- YAu3 [#59]: r2SCAN meta-GGA (remark: 29% if the elements aren't told apart) share of the equilibrium shape on its main form of face 20 %
- Cu2MgSiTeSe3 [Cm]: r2SCAN+rVV10 (remark: with most of the surface rearranged) share of the equilibrium shape on its main form of face 25 %
- Dy4InSe3 [#139]: r2SCAN+rVV10 (remark: 88% if the elements aren't told apart) share of the equilibrium shape on its main form of face 60 %
- V3Cr2 [I4/mmm]: r2SCAN meta-GGA (remark: 28% if the elements aren't told apart) share of the equilibrium shape on its main form of face 19 %
- TiNb6Mo3 [#11]: r2SCAN meta-GGA (remark: 64% if the elements aren't told apart) share of the equilibrium shape on its main form of face 21 %
- Ca2Mg3Al [R-3m]: r2SCAN+rVV10 (remark: 67% if the elements aren't told apart) share of the equilibrium shape on its main form of face 28 %
- Sc2ZrN3 [#71]: r2SCAN meta-GGA (remark: 100% if the elements aren't told apart) share of the equilibrium shape on its main form of face 66.8 %
- Fe4Co5 [#139]: DFT (PBEsol) (remark: 60% if the elements aren't told apart) share of the equilibrium shape on its main form of face 32 %
- Sc5Hf5Ge6 [#38]: r2SCAN meta-GGA (remark: 43% if the elements aren't told apart) share of the equilibrium shape on its main form of face 31 %
- Nd5GeS4 [#87]: r2SCAN+rVV10 (remark: 93% if the elements aren't told apart) share of the equilibrium shape on its main form of face 59 %
- Ni5Ir [#12]: r2SCAN+rVV10 (remark: 63% if the elements aren't told apart) share of the equilibrium shape on its main form of face 33 %
- Sc3SeS2 [#71]: r2SCAN+rVV10 (remark: 100% if the elements aren't told apart) share of the equilibrium shape on its main form of face 65 %
- Fe6CoSi [R3m]: r2SCAN+rVV10 (remark: 34% if the elements aren't told apart) share of the equilibrium shape on its main form of face 20 %
- Mn3Pd5Sn2 [#166]: r2SCAN meta-GGA (remark: 86% if the elements aren't told apart) share of the equilibrium shape on its main form of face 44 %
- Zr8O3N [#12]: r2SCAN meta-GGA (remark: 55% if the elements aren't told apart) share of the equilibrium shape on its main form of face 40 %
- Ta8Al [#148]: r2SCAN meta-GGA (remark: 53% if the elements aren't told apart) share of the equilibrium shape on its main form of face 26.8 %